{"formula": "gaseous MgCp(NCO)", "case": "name: (cyclopentadienyl)(isocyanato)magnesium", "xc": "binary-encounter-Bethe (BEB) theory on G0W0 levels//ωB97X-D3(BJ)", "remark": "not checked against measurements", "electron impact energy at maximum σ_ion [eV]": 76}
{"formula": "gaseous BBr2", "case": "name: boron dibromide", "xc": "binary-encounter-Bethe (BEB) theory on G0W0 levels//ωB97X-D3(BJ)", "remark": "not checked against measurements", "electron impact energy at maximum σ_ion [eV]": 62}
{"formula": "gaseous Sn(nBu)Cl2", "case": "name: butyldichlorotin", "xc": "binary-encounter-Bethe (BEB) theory on G0W0 levels//ωB97X-D3(BJ)", "remark": "not checked against measurements", "electron impact energy at maximum σ_ion [eV]": 67}
{"formula": "gaseous n-Si4H10", "case": "name: tetrasilane", "xc": "binary-encounter-Bethe (BEB) theory on G0W0 levels//ωB97X-D3(BJ)", "remark": "not checked against measurements", "electron impact energy at maximum σ_ion [eV]": 56}
{"formula": "gaseous IF7", "case": "name: iodine heptafluoride", "xc": "binary-encounter-Bethe (BEB) theory on G0W0 levels//ωB97X-D3(BJ)", "remark": "not checked against measurements", "electron impact energy at maximum σ_ion [eV]": 118}
{"formula": "gaseous SnMe3Et", "case": "name: ethyltrimethyltin", "xc": "binary-encounter-Bethe (BEB) theory on G0W0 levels//ωB97X-D3(BJ)", "remark": "not checked against measurements", "electron impact energy at maximum σ_ion [eV]": 67}
{"formula": "gaseous PF4", "case": "name: phosphorus tetrafluoride", "xc": "binary-encounter-Bethe (BEB) theory on G0W0 levels//ωB97X-D3(BJ)", "remark": "not checked against measurements", "electron impact energy at maximum σ_ion [eV]": 115}
{"formula": "gaseous HNMe2", "case": "name: dimethylamine", "xc": "binary-encounter-Bethe (BEB) theory on G0W0 levels//ωB97X-D3(BJ)", "remark": "not checked against measurements", "electron impact energy at maximum σ_ion [eV]": 76}
{"formula": "gaseous GaMe2(NEtMe)", "case": "name: (ethylmethylamido)dimethylgallium", "xc": "binary-encounter-Bethe (BEB) theory on G0W0 levels//ωB97X-D3(BJ)", "remark": "not checked against measurements", "electron impact energy at maximum σ_ion [eV]": 74}
{"formula": "gaseous GeH2(PH3)", "case": "name: dihydrido(phosphine)germanium", "xc": "binary-encounter-Bethe (BEB) theory on G0W0 levels//ωB97X-D3(BJ)", "remark": "not checked against measurements", "electron impact energy at maximum σ_ion [eV]": 54}
{"formula": "gaseous Zn(vinyl)2", "case": "name: divinylzinc", "xc": "binary-encounter-Bethe (BEB) theory on G0W0 levels//ωB97X-D3(BJ)", "remark": "not checked against measurements", "electron impact energy at maximum σ_ion [eV]": 77}
{"formula": "gaseous ZnMe(NMe2)", "case": "name: (dimethylamido)(methyl)zinc", "xc": "binary-encounter-Bethe (BEB) theory on G0W0 levels//ωB97X-D3(BJ)", "remark": "not checked against measurements", "electron impact energy at maximum σ_ion [eV]": 79}
{"formula": "gaseous AsH2I", "case": "name: iodoarsine", "xc": "binary-encounter-Bethe (BEB) theory on G0W0 levels//ωB97X-D3(BJ)", "remark": "not checked against measurements", "electron impact energy at maximum σ_ion [eV]": 54}
{"formula": "gaseous C2F5CH=CH2", "case": "name: 3,3,4,4,4-pentafluoro-1-butene", "xc": "binary-encounter-Bethe (BEB) theory on G0W0 levels//ωB97X-D3(BJ)", "remark": "not checked against measurements", "electron impact energy at maximum σ_ion [eV]": 105}
{"formula": "gaseous GeMe2(NH2)", "case": "name: amidodimethylgermanium", "xc": "binary-encounter-Bethe (BEB) theory on G0W0 levels//ωB97X-D3(BJ)", "remark": "not checked against measurements", "electron impact energy at maximum σ_ion [eV]": 67}
{"formula": "gaseous SnH3Ph", "case": "name: trihydrido(phenyl)tin", "xc": "binary-encounter-Bethe (BEB) theory on G0W0 levels//ωB97X-D3(BJ)", "remark": "not checked against measurements", "electron impact energy at maximum σ_ion [eV]": 66}
{"formula": "gaseous Sn(CF3)", "case": "name: (trifluoromethyl)tin", "xc": "binary-encounter-Bethe (BEB) theory on G0W0 levels//ωB97X-D3(BJ)", "remark": "not checked against measurements", "electron impact energy at maximum σ_ion [eV]": 85}
{"formula": "gaseous PO2(OH)", "case": "name: hydroxodioxophosphorus", "xc": "binary-encounter-Bethe (BEB) theory on G0W0 levels//ωB97X-D3(BJ)", "remark": "not checked against measurements", "electron impact energy at maximum σ_ion [eV]": 94}
{"formula": "gaseous GeH2(thf)", "case": "name: dihydrido(tetrahydrofuran)germanium", "xc": "binary-encounter-Bethe (BEB) theory on G0W0 levels//ωB97X-D3(BJ)", "remark": "not checked against measurements", "electron impact energy at maximum σ_ion [eV]": 68}
{"formula": "gaseous SiH(NCO)", "case": "name: hydrido(isocyanato)silicon", "xc": "binary-encounter-Bethe (BEB) theory on G0W0 levels//ωB97X-D3(BJ)", "remark": "not checked against measurements", "electron impact energy at maximum σ_ion [eV]": 74}
{"formula": "gaseous Al(NMe2)3", "case": "name: tris(dimethylamido)aluminium", "xc": "binary-encounter-Bethe (BEB) theory on G0W0 levels//ωB97X-D3(BJ)", "remark": "not checked against measurements", "electron impact energy at maximum σ_ion [eV]": 72}
{"formula": "gaseous Sr(C5Me5)2", "case": "name: bis(pentamethylcyclopentadienyl)strontium", "xc": "binary-encounter-Bethe (BEB) theory on G0W0 levels//ωB97X-D3(BJ)", "remark": "not checked against measurements", "electron impact energy at maximum σ_ion [eV]": 68}
{"formula": "gaseous F2", "case": "name: fluorine", "xc": "binary-encounter-Bethe (BEB) theory on G0W0 levels//ωB97X-D3(BJ)", "remark": "not checked against measurements", "electron impact energy at maximum σ_ion [eV]": 125}
{"formula": "gaseous C2H4", "case": "name: ethylene", "xc": "binary-encounter-Bethe (BEB) theory on G0W0 levels//ωB97X-D3(BJ)", "remark": "not checked against measurements", "electron impact energy at maximum σ_ion [eV]": 72}